Simulation summary

Crystal & Symmetry & System & Method & Remark & Result \\
\hline
the reaction Si2H6* → 2 SiH3* on Si-terminated Mo3Si(110) precovered with 17.7 F per nm² & - & 1.35 nm² cell & RPBE//rev-vdW-DF2 & not checked against measurements; the surface itself rearranges; it may split as it lands; the layer rearranges into a higher form than its reference, and a lower one may exist & reaction energy (each species adsorbed separately) 3.82 eV \\
sapphire (Al$_2$O$_3$) & - & Ir interstitial, charge +2, spin 1/2, about Ci symmetry, nucleus: Al with 6 O at 1.78 to 2.15 Å, 2.29 Å from the atom with the most spin, mean of 2 alike & PBEsol on HSE06 geometries & - & quadrupole coupling eQVzz/h of ²⁷Al -4.97 MHz; net spin on the atom (in its Voronoi cell) -0.001 electrons \\
a Si vacancy near the interface of Si4O5N2 on Si(001) & - & 3.3 Å into the Si from interface 2, at a site bonded to 4 Si & TASK & one site in one model; a metastable level in HSE06; includes a wider rearrangement of the stack; the carrier is trapped on other atoms nearby; its rebonding leaves an atom further out short of a bond; not converged with the cell's size; a broken-symmetry spin state; the same calculation in HSE06 missed its lab check & transition level above valence band of Si (-1/-2) 0.90 eV \\
Ag at the Ru/TiN coincidence phase boundary, (0001) plane of Ru against the Ti-terminated (111) plane of TiN & - & substituting on the most compressed Ru site, one solute atom per 1.01 nm², matched at 16:13 surface cells, rotated by 13.9°, TiN strained by 0.3% and 0.3% & r²SCAN & not checked against measurements; an idealized interface, with no sites tried inside the TiN & segregation energy from a substitutional site in bulk Ru (negative if bound) -0.16 eV \\
non-crystalline Ga-Zn oxide of metal composition Ga:Zn = 1:2 & - & O atom (neighbours Ga at 1.89 Å (which has 4 O), Ga at 1.90 Å (4 O), Zn at 2.07 Å (4 O)), defect-free quenched configuration #7, spectral broadening 1 eV, measured ZnO peak used as the energy calibration standard & r2SCAN with a full core hole & such values missed their lab check; a learned potential made the glass & onset of the O K-edge absorption (where the cross-section reaches 0.25 Mb) 532.49 eV; centroid of the O K-edge absorption (over 528 to 548 eV) 538.47 eV; peak energy of the O K-edge absorption (1st of 3 peaks) 534.2 eV; peak energy of the O K-edge absorption (2nd of 3 peaks) 537.0 eV; peak energy of the O K-edge absorption (3rd of 3 peaks) 546.7 eV \\
Ge vacancy with added 2 H near the interface of pseudomorphic Si0.5Ge0.5 on Si(001) & - & 3.5 Å from interface 1 on the Si$_{0.5}$Ge$_{0.5}$ side & HISS & one site in one model; a nearby site is lower; a lower state of another sort isn't counted; not checked against measurements & binding energy (positive if bound) relative to 2 free H atoms (charge 0 before and after) 6.29 eV; binding energy (positive if bound) relative to 2 free H atoms (Fermi level at the VBM of Si0.5Ge0.5) 6.29 eV \\
zinc-blende SiGe & F-43m & Hg on Si's site, an ordered alloy, charge +1, spin 3/2, about Td symmetry, nucleus: Si with 4 Ge at 2.40 Å, 6.8 Å from the atom with the most spin, mean of 12 alike, the higher in isotropic coupling's size of 2 such & DD-PBE0 on HSE06 geometries & the ground state is unsure; probably depends on the cell's size; sensitive to the k-mesh; the isotropic part lacks core polarization & isotropic ²⁹Si hyperfine coupling a 0.88 MHz; axial ²⁹Si hyperfine coupling b (A∥ = a + 2b) -0.20 MHz \\
GaAs & - & vacant As site neighboring substitutional S on the As site, total magnetization (μB): 0 for q = +2, 1 for q = +1 & HSE & one charge is never the lowest (negative U); the pair isn't bound at some charges & transition level above valence band (+2/+1) 0.57 eV; transition level below conduction band (+2/+1) 0.78 eV \\
Ge & - & Hg at a substitutional site, at the measured lattice, charge -1, spin 1/2, about Cs symmetry, nucleus: Ge with 4 Ge at 2.43 to 2.46 Å, 6.26 Å from the atom with the most spin & PBEsol on HSE06 geometries & probably depends on the cell's size; sensitive to the k-mesh; the isotropic part lacks core polarization & isotropic ⁷³Ge hyperfine coupling a -2.57 MHz; axial ⁷³Ge hyperfine coupling b (A∥ = a + 2b) -0.91 MHz \\
vacuum-separated HfO$_2$ ($\bar{1}$11) slab containing 6 cation layers and constructed from the monoclinic structure (space group P21/c) & - & bare, defects per 44 Å²: 2 Y on Hf and 1 V_O, dopant position: cation layer 1 (surface) & r2SCAN+rVV10 & not checked against measurements & mean change on doping in the bond vectors of cation layer 1 (counted from the face near the dopants) 0.45 Å; mean change on doping in the bond vectors of cation layer 2 (counted from the face near the dopants) 0.08 Å; mean change on doping in the bond vectors of cation layer 3 (counted from the face near the dopants) 0.02 Å; mean change on doping in the bond vectors of cation layer 4 (counted from the face near the dopants) 0.01 Å; mean change on doping in the bond vectors of cation layer 5 (counted from the face near the dopants) 0.00 Å; mean change on doping in the bond vectors of cation layer 6 (counted from the face near the dopants) 0.01 Å \\
HfO$_2$($\bar{1}$11) (monoclinic, hydroxylated, 2.3 terminal OH + 2.3 bridging OH + 2.3 H$_2$O per nm²) & - & C atom (in C4F5; bonded to 2 C and F; C-C 1.33 to 1.43 Å, C-F 1.36 Å) of reacted hexafluorobutadiene (split into F (on Hf) and C4F5 (on O)), θ = 0.76 nm⁻² & r2SCAN on r2SCAN+rVV10 geometries & other products may be lower & Bader charge of C (ground state) 0.82 e; Bader charge of C (with the core hole, counting its charge) -0.57 e; adsorbate's gain of Bader electrons with the core hole (which overstates the charge transfer) 0.17 \\
Ge dangling bond backed by two Si and one Ge near the interface of SiO$_2$ on relaxed Si$_{0.5}$Ge$_{0.5}$(001) & - & 0.9 Å into the Si0.5Ge0.5 from interface 1, total charge 0, reaction: Ge-H + HF → Ge-F + H2 & r2SCAN+rVV10 + transition-state theory with a kT/h prefactor & one path at one site in one model; not checked against measurements & log10 of the zero-point-corrected forward rate per second (at 125 °C) -7.9; log10 of the zero-point-corrected forward rate per second (at 400 °C) 0.8; log10 of the zero-point-corrected reverse rate per second (at 125 °C) 2.3; log10 of the zero-point-corrected reverse rate per second (at 400 °C) 6.9 \\
non-crystalline Ga-Zn oxide of metal composition Ga:Zn = 1:1 & - & O atom (bonded to 1 Ga and 3 Zn; 3.28 Å from the defect) at an O vacancy holding one H (charge -1; as H on metal; the missing O was bonded to 1 Ga and 3 Zn; nearest metals Zn at 1.7 Å, Zn at 1.9 Å, Ga at 2.2 Å, Zn at 2.6 Å and Ga at 3.2 Å) & r²SCAN & such values missed their lab check; a learned potential made the glass; metals trap two of the electrons; the sign means little, as η is near 1 & quadrupole coupling C_Q of ¹⁷O 1.72 MHz; field-gradient asymmetry η 0.97 \\
clean Ru(0001) surface & - & band of the symmetric Ru-B stretch of B bonded to three Ru (one mode per cell) at the reacting site after the step BH3 → BH2* + H*, computational cell 1.0 nm² in area & rev-vdW-DF2 & such values missed their lab check in r2SCAN+rVV10; the product may have lower forms & harmonic wavenumber 533 cm-1 \\
bare Mo(110) & - & band of the skeletal bend at CH bonded to two C and three Mo (mixed with the symmetric Mo-C stretch of CH bonded to two C and three Mo; the 4th highest in wavenumber of 5 such; one mode per cell) at the reacting site after the step Pt(MeCp)Me3 → Pt(MeCp)Me2* + Me*, 1.1 nm² cell & r2SCAN+rVV10 & other bonds also changed, which the equation doesn't show; the product may have lower forms & share of the named motion in the band 22 % \\
Y_Hf near the a-HfO$_2$/a-SiO$_2$ interface & - & within a-HfO$_2$, 0.1 Å beyond interface 2, first shell of 7 O & HSE & one site in one model & net spin moment (charge state -1) 0.00 μB; length of the Y atom's shortest bond, to O (charge state -1) 2.171 Å; intrinsic atomic orbital (IAO) charge of the Y atom (charge state -1) 1.33 e \\
MoN & Pnma & interstitial S, S takes a site of N and pushes that atom out, under 1 bar each of H2S and H2, if no compound forms & r²SCAN & not checked against measurements; the defect's cell may have distorted, which slightly raises its energy; the small cell strains the interstitial, raising its energy & log10 of the solubility in S atoms per host atom (100 °C) -60.1; log10 of the solubility in S atoms per host atom (400 °C) -34.5; log10 of the solubility in S atoms per host atom (800 °C) -22.4 \\
monoclinic Ga$_2$O$_3$ & - & Li interstitial neighboring substitutional In on the Ga site, charge +1, on the Ga site with 6 O at 1.94 to 2.07 Å, atom: Li with 4 O at 1.74 to 2.28 Å and 3 Ga at 2.33 to 2.56 Å, part of the defect & r²SCAN & - & Bader charge of Li (ground state) 0.82 e \\
amorphous Ga-Zn oxide (Ga:Zn = 5:1) & - & O atom (bonded to 2 Ga and 1 Zn; to 3 Ga and 1 Zn without the defect; 2.88 Å from the defect) at an O vacancy holding one H (charge -1; as H on metal; the missing O was bonded to 3 Ga; nearest metals Ga at 1.6 Å, Ga at 2.1 Å, Ga at 2.2 Å, Zn at 3.2 Å and Ga at 3.6 Å) & r²SCAN & not checked against measurements; a learned potential made the glass; metals trap two of the electrons; without the cell's charged background, about 0.2 eV higher per unit of positive charge; with the core hole its sign may differ & initial-state O 1s binding-energy shift (relative to its element's mean in the defect-free film) -0.52 eV; initial-state O 1s binding-energy shift (relative to the same atom without the defect) -0.36 eV \\
ABC-type thermal ALD of Ni$_2$Al$_3$ (A = Ni(acac)2, B = Al(CH$_3$)$_3$, C = H$_2$) on Ni$_2$Al$_3$(10$\bar{1}$1) with Al termination & - & doses: 10 Pa for 2 s then 100 Pa for 10 s then 100 Pa for 10 s, with 5 s purges, acac: acetylacetonate & a mean-field microkinetic model on RPBE//rev-vdW-DF2 (worse than guessing on published processes) & this model missed its lab check; the precursor already loosens a ligand as it lands; the model has no sink for the precursor's carbon, so any that stays limits growth; saturation is unsure, as dense layers rebuild the surface; the cycles deposit an excess of the co-reactant's metal, with solid Al2O3 favoured; the co-reactant alone keeps depositing its own metal; not yet steady & net Al growth per cycle (400 °C) 5.0 atoms/nm²; net Ni growth per cycle (400 °C) 0.00 atoms/nm² \\
Re(0001) with 1.0 Br/nm² on the terrace & - & etch step *ReBr2 + *Br → ReBr3(g) (the Re is an adatom, and takes Br from the terrace), periodic surface cell, 1.05 nm² in area & RPBE//r2SCAN+rVV10 & not checked against measurements & reverse barrier (from the adsorbed products) 0.30 eV \\
Cu(111) substrate under thermal ALD cycles of [Cu(Me-amd)]2 followed by H$_2$O$_2$ & - & doses: 10 Pa for 2 s then 100 Pa for 10 s, with 5 s purges, Me-amd: N,N'-dimethylacetamidinate & a mean-field microkinetic model on optB88-vdW//rev-vdW-DF2 (worse than guessing on published processes) & this model missed its lab check; the precursor already loosens a ligand as it lands; the model has no sink for the precursor's carbon, so any that stays limits growth; saturation is unsure, as dense layers rebuild the surface; unlimited, CVD-like growth from an endless supply of gas, with solid Cu3N (which is unstable to its elements at 300 °C, and so stands for an impure film) favoured & net Cu growth per cycle (200 °C) 37 atoms/nm² \\
TiN(111)–orthorhombic Hf$_{0.5}$Zr$_{0.5}$O$_2$–TiN(111) sandwich structure with its oxygen content raised by 5.6 atoms/nm² & - & N atom (bonded to 6 Ti at 2.05 to 2.11 Å; 3.0 Å from the defect's centre; 1.1 Å into the electrode from the electrode's outer plane that the polarization points towards) at F on N's site (1.0 Å into the electrode from the electrode's outer plane that the polarization points towards) in a stack & LAK ΔSCF on r2SCAN geometries & atoms' shifts narrowly missed their lab check; one small model of the interface; the oxide has a head-to-head domain wall & core-level N 1s binding energy (from the Fermi level, calibrated to one measured line) 397.78 eV; core-level N 1s binding-energy shift (relative to the mean line inside the electrode without the defect) 0.89 eV \\
non-crystalline In-Zn oxide of metal composition In:Zn = 1:2 & - & O atom (bonded to 2 In and 2 Zn at 1.96 to 2.24 Å), non-defective cell, melt-quench realization 5 & r2SCAN with semicore states & such values missed their lab check; a learned potential made the glass & quadrupole coupling C_Q of ¹⁷O -1.71 MHz \\
MgAl$_2$O$_4$ glass & - & one Ne atom & PBE0-D3(BJ) on r2SCAN+rVV10 geometries & not checked against measurements; a learned potential made the glass & barrier to permeation (highest point of the easiest path through the glass, relative to the free gas, median over 5 cells) 2.55 eV; barrier to diffusion (highest point of the easiest path through the glass, relative to the lowest site, median over 5 cells) 2.12 eV \\
amorphous Si$_2$N$_2$O with 1.7 × 10¹⁴ NH$_2$/cm², 3.4 × 10¹⁴ OH/cm² and 3.4 × 10¹⁴ NH/cm² & - & etch step (*N)(*O)2Si(NH2) + HCl(g) → (*N)(*O)2SiCl + NH3(g) (HCl replacing NH2), fourfold-coordinated Si, initially 1.63/1.64 Å from its O neighbors and 1.71/1.72 Å from its N neighbors, 1.71 Å bond dissociates, 1.18 nm² simulation cell & transition-state theory on r2SCAN+rVV10 & this method missed its lab check on barriers; a higher saddle may lie on the way; a proton is already shared or passed in the adsorbed state; its edge-sharing tetrahedra may be unusually reactive; one patch of a glass that a learned potential made; one site of one small amorphous model; the saddle covers only a later part of the step; the surface is metastable, as it has a lower form & log10 of the rate constant of crossing the barrier in s⁻¹ (from the adsorbed state, 25 °C) 0.7; log10 of the rate constant of crossing the barrier in s⁻¹ (from the adsorbed state, 250 °C) 6.0; log10 of the rate constant of crossing the barrier in s⁻¹ (from the adsorbed state, 600 °C) 8.8 \\
ZnTe & F$\bar{4}$3m, cubic & under [100] uniaxial tensile stress & r²SCAN & - & volume change (at 15% tensile strain) 5.7 %; volume change (at 17.5% tensile strain) 6.9 %; volume change (at 20% tensile strain) 8.2 %; volume change (at 22.5% tensile strain) 9.7 %; volume change (at 25% tensile strain) 11.2 %; volume change (at 27.5% tensile strain) 12.7 % \\
gaseous Ta(iPr)F4 & - & name: tetrafluoro(isopropyl)tantalum & binary-encounter-Bethe (BEB) theory on G0W0 levels//ωB97X-D3(BJ) & not checked against measurements & total electron-impact ionization cross section at 100 eV 16.7 Å²; total electron-impact ionization cross section at 200 eV 14.4 Å²; total electron-impact ionization cross section at 500 eV 9.06 Å²; total electron-impact ionization cross section at 1000 eV 5.65 Å² \\
clean ($\bar{1}$11)-oriented monoclinic ZrO$_2$ surface & - & N atom (bonded to 2 C and Si) of intact adsorbed SiH(NMe2)3, θ = 0.75 nm⁻² & r2SCAN+rVV10 & - & bond length N-C 1.44 Å; bond length N-Si 1.73 Å; height above the adsorbate-free surface's top heavy atom 2.9 Å \\
ordered Hf$_{0.5}$Zr$_{0.5}$O$_2$ & Pc, monoclinic & substitutional N on the O site neighboring substitutional C on the O site, polar orthorhombic phase, Hf and Zr in alternate (001) planes, charge 0, spin 1/2, on the O site with 2 Hf and 2 Zr at a mean 2.19 Å and the O site with 2 Hf and 2 Zr at a mean 2.19 Å, about C1 symmetry, nucleus: O with 2 Zr at 2.03 to 2.18 Å and 1 Hf at 2.10 Å, 2.73 Å from the atom with the most spin & DD-PBE0 on HSE06 geometries & - & isotropic ¹⁷O hyperfine coupling a -8.42 MHz; axial ¹⁷O hyperfine coupling b (A∥ = a + 2b) -4.07 MHz; quadrupole coupling eQVzz/h of ¹⁷O 1.47 MHz; net spin on the atom (in its Voronoi cell) 0.030 electrons \\
interstitial C at the interfaces of SiO$_2$ with both polar surfaces of 4H-SiC & - & 2.1 Å into the amorphous SiO2 from interface 1, the Si face, (0001), of 4H-SiC against SiO2, bonded to 1 O at charge +2, bonded to 1 H + 1 O + 1 Si at charge -1 & HSE & one site in one model; its rebonding leaves an atom further out short of a bond; the defect moves or rebonds away from this site; its depth differs with its charge; this method missed its lab check & effective correlation energy U (charge +1) -1.23 eV \\
(101)-oriented alpha-cristobalite SiO$_2$ with a silanol number of 4.9 OH/nm2 (all single silanols) & - & reaction O-W(NtBu)2(NMe2)* + H2O2 → O-W(NtBu)2(OOH)* + HNMe2 (co-reactant's ligand exchange; following O-H* + W(NtBu)2(NMe2)2 → O-W(NtBu)2(NMe2)* + HNMe2; the grafted W is bonded to one O of the surface), simulation box cross-sectional area: 1.63 nm2 & r2SCAN+rVV10 & not checked against measurements & adsorption energy before reaction (negative if bound) -0.80 eV; reaction energy (from the separated reactants to the separated products) -0.09 eV; reaction energy (from the separated reactants to the separated products, at the best site found) -0.26 eV; reaction energy (from the separated reactants to the adsorbed products, before desorption) -1.10 eV; desorption energy of the gaseous product 1.01 eV \\